DFT results

With r2SCAN+rVV10, we obtain for a surface O atom (bonded to Ir, and to W of the adsorbate; 0.8 Å above the adsorbate-free surface's top heavy atom) beside reacted WCl6 (split into Cl5W (on Ir and O) and Cl (on Ir)) on (111) surface of iridium with 25% of its fcc hollows occupied by oxygen in a 2×2 superstructure (coverage 0.98 per nm²) (remark: other products may be lower) a d(O–Ir) of 1.99 Å and a distance from surface O to the bonded W atom of the adsorbate of 1.76 Å.
Calculations on the gas-phase dissociation GaFBr⁺ → GaBr⁺ + F with ωB97M-V//ωB97X-D3(BJ) (remark: not checked against measurements) yield a fragmentation energy at 0 K of 4.25 eV.
With r2SCAN+rVV10, we obtain for Si(110), with one H on each top Si atom, after adsorbing 9.6 H per nm² (1.25 nm² cell) (remark: a rebuilt layer, which a real surface needn't reach) a q_H from Bader charge analysis, averaged over added H with 1 Si in the first coordination shell of -0.67 e and a mean H-Si bond distance for added H coordinated to 1 Si of 1.488 Å.
Calculations on Hf on C's site in 4H-SiC (P63mc) (4H polytype, hexagonal (h) C site, charge +2, Hf relaxed off the site, like an interstitial beside a vacancy, no free-carrier scattering, 1e20 defects/cm³, averaged over directions) with HSE06 (partly with r2SCAN force constants) + T-matrix and Boltzmann transport (remark: the same calculation in r2SCAN missed its lab check on dopants that give free carriers; the defect's scattering is probably a little low; from a small supercell, whose images affect the defect strongly) yield a lattice thermal conductivity (LTC) at T = 200 K of 138 W/(m K), a lattice thermal conductivity (LTC) at T = 400 K of 79.0 W/(m K) and a lattice thermal conductivity (LTC) at T = 600 K of 60.5 W/(m K).
With PBEsol, we obtain for the band of the symmetric C-H stretch of CH3 bonded to N (2 modes per cell) at the reacting site after the step O-H* + SiMe2(NMe2)2 → O-SiMe2(NMe2)* + HNMe2 on hydroxylated monoclinic HfO2(-111), with 2.3 terminal OH and 2.3 bridging OH per nm² (1.3 nm² cell) (remark: not checked against measurements; the product may have lower forms) an infrared intensity per cell for polarization perpendicular to the surface of 41 km/mol.
Calculations on the reaction Bi (adatom) + As (top layer) → Bi (top layer) + As (adatom) (an adatom's exchange into the top layer) on clean Si(001)-2x1, As top layer (2.36 nm² cell) with transition-state theory on RPBE//r2SCAN+rVV10 (remark: not checked against measurements) yield a decadic logarithm of the kinetic constant for passing over the barrier, k in s⁻¹, at 400 °C of 1.2, a decadic logarithm of the kinetic constant for passing over the barrier, k in s⁻¹, at 600 °C of 3.9, a decadic logarithm of the kinetic constant for passing over the barrier, k in s⁻¹, at 800 °C of 5.6 and a decadic logarithm of the kinetic constant for passing over the barrier, k in s⁻¹, at 1000 °C of 6.8.
With r2SCAN, we obtain for a complex of a substitutional Sb dopant and a substitutional S dopant in diamond-cubic Ge (Fd-3m) (at the measured lattice, charge +1, C3v symmetry) an average S–Ge bond length (3 bonds of the defect S, 64-site supercell, single k-point) of 2.391 Å and a total magnetic moment (spin contribution) of 0 Bohr magnetons.
With r2SCAN-D4//ωB97X-D3(BJ), we obtain for the product complex of the gas-phase ligand exchange MoOF4 + SiH3N(CH3)2 → MoO(N(CH3)2)F3 + SiH3F (singlet) (remark: not checked against measurements) a H(298 K) − ΣH(free reactants, 298 K) of -101.3 kJ/mol.